## As$_{3}$B$_{2}$In$_{2}$P (space group Cm)
mBJ results
computed band gap: 0.35 eV

## InTi$_{2}$ (space group Cmcm), (001) in-plane biaxial strain of -0.75%
r2SCAN+SOC results
volume: 18.2 A^3/atom

## Al$_{3}$AsGaP$_{3}$ (space group Pm)
r²SCAN results
aggregate shear-wave velocity V$_{S}$: 4.034 km/s
elastic-constant Debye temperature T$_{D}$: 483.4 K

## Au$_{2}$Ge$_{2}$ScY (space group P3m1)
HSE results
elastic stiffness constant C$_{44}$: 62.14 GPa
Voigt-Reuss-Hill Poisson ratio ν$_{VRH}$: 0.274
longitudinal sound speed in the polycrystalline material: 4.389 km/s
aggregate shear-wave velocity V$_{S}$: 2.448 km/s
elastic-constant Debye temperature T$_{D}$: 300.5 K

## NaLaAuAs (space group F-43m)
SCAN results
volume: 24.0 A^3/atom

## C$_{3}$Ca$_{3}$Se (space group Cmmm), +0.5% uniaxial deformation along [010]
HSE results
volume: 21.2 A^3/atom

## OP$_{2}$Zr$_{2}$ (space group C2/m)
GGA-PBEsol results
volume: 18.1 A^3/atom

## InGa2Al2P5 (space group I-4m2)
GFN1-xTB (tight binding) results
elastic stiffness constant C$_{44}$: 45.98 GPa
Voigt-Reuss-Hill Poisson ratio ν$_{VRH}$: 0.286
empirically estimated Vickers hardness: 5.385 GPa
longitudinal sound speed in the polycrystalline material: 5.917 km/s
aggregate shear-wave velocity V$_{S}$: 3.241 km/s
elastic-constant Debye temperature T$_{D}$: 380.3 K

## GaAlBP3 (space group C2221)
HSE results
computed band gap: 1.90 eV

## Cu3Al (space group R-3m)
r²SCAN results
ρ$_{calc}$: 7.309 g/cc
mean nearest-neighbour distance: 2.539 Å
unit-cell parameter a: 2.645 Å
c-axis lattice parameter: 24.48 Å
⟨d$_{NN}$⟩ (Cu site, 12-fold coordination): 2.593 Å

## CaIr$_{2}$Zr (space group P4/mmm)
HSE results
remark: doubtful
electronic density of states near the Fermi level (within about 0.2 eV): 0.311 states/eV per atom
average electron speed at the Fermi level: 6.251 10⁵ m/s

## AlAu$_{3}$Pd$_{4}$ (space group I4/mmm)
TM results
volume: 15.4 A^3/atom

## Ba$_{3}$InN$_{3}$ (space group P6$_{3}$/m)
GGA-PBEsol results
remark: doubtful: the gap is so narrow that the bands may be inverted
electron effective mass: 0.23 m0

## CsF$_{4}$MgRb (space group I4mm)
DFT-LDA results
computed band gap: 5.90 eV

## Mo$_{2}$S$_{2}$SeTe (space group Cm), (100) in-plane biaxial strain of -2%
HSE06+D3(BJ) results
volume: 18.0 A^3/atom

## CdYZnZr (space group I4/mmm)
r2SCAN+SOC results
electronic density of states near the Fermi level (within about 0.2 eV): 0.837 states/eV per atom

## LuO$_{7}$Si$_{2}$Y (space group C2)
HSE results
electron effective mass: 0.50 m0

## P$_{2}$PbSi (space group I$\bar{4}$2d), lattice fixed to that of CdSiP$_{2}$
PET-OMAD-S (machine-learned potential) results
remark: without LO-TO splitting
maximum zone-center phonon frequency (no LO-TO splitting): 562 1/cm

## As$_{4}$Cd$_{2}$SiSn (space group I$\bar{4}$2m)
GGA-PBEsol results
frequency of the lowest Γ-point optical mode (negative values denote imaginary frequencies): 43.97 1/cm

## Mg3Zn3S4Se2 (space group P3m1), on the lattice of Cd3Zn3S4Se2
HSEsol results
computed band gap: 2.49 eV

## BiIn$_{2}$S$_{6}$Sb (space group Pmn2$_{1}$), (100) in-plane biaxial strain of +1.5%
TASK results
computed direct band gap: 2.624 eV

## NiSi$_{4}$Ti (space group R$\bar{3}$m)
r²SCAN results
unit-cell parameter a: 3.657 Å
c-axis lattice parameter: 22.70 Å
ρ$_{calc}$: 4.147 g/cc
mean nearest-neighbour distance: 2.354 Å
minimum first-shell coordination distance d$_{min}$ of Si: 2.273 Å
longest Si–X distance (X = first-shell neighbor): 2.965 Å

## FrMnBr3 (space group P63/mmc)
r2SCAN+rVV10 results
remark: not the ground state
computed band gap: 2.17 eV

## As$_{2}$BaMgSr (space group Cmc2$_{1}$), pressure: 0.5 GPa
HISS+SOC results
computed band gap: 1.69 eV

## MoO$_{6}$TiV$_{2}$ (space group R3)
MS-B86bl results
remark: doubtful
net magnetization: 0.20 μ_B/atom

## SiSSe (space group Cc)
DFT-LDA results
highest Γ-point phonon frequency of the simulation cell: 527.0 1/cm

## 3R-niobium disulphide, sheared by +4.5% between the [11$\bar{2}$0] and [0001] axes
HSE06+D3(BJ) results
computed band gap: 0.00 eV
lab value: unstrained NbS2 (2H, P63/mmc): band gap = 0 eV (a metal, no gap)

## KRb4CuO2Se (space group P4/mmm)
MACE-MPA-0 (machine-learned potential) results
bulk elastic modulus: 22 GPa

## BiGaF6 (space group R-3)
HSE06+BSE results
E$_{b}$ (lowest direct exciton): 1.280 eV
energy of the lowest optically active exciton: 5.309 eV
589 nm refractive index with excitonic contributions included: 1.704

## HfN$_{4}$Ti$_{2}$Zr (space group Pmm2)
GGA-PBEsol results
remark: without LO-TO splitting
maximum zone-center phonon frequency (no LO-TO splitting): 684 1/cm

## CaCdC2N4 (space group R-3m), 2 + 2 superlattice
HLE17 results
computed band gap: 3.59 eV

## ordered Sn$_{0.25}$Ge$_{0.375}$Si$_{0.375}$ (space group Amm2)
GFN1-xTB (tight binding) results
isotropic shear modulus μ (Hill approximation): 28.02 GPa
modulus of elasticity (Hill average): 74.40 GPa
Voigt-Reuss-Hill Poisson ratio ν$_{VRH}$: 0.328
empirically estimated Vickers hardness: 4.231 GPa
longitudinal sound speed in the polycrystalline material: 4.963 km/s
aggregate shear-wave velocity V$_{S}$: 2.513 km/s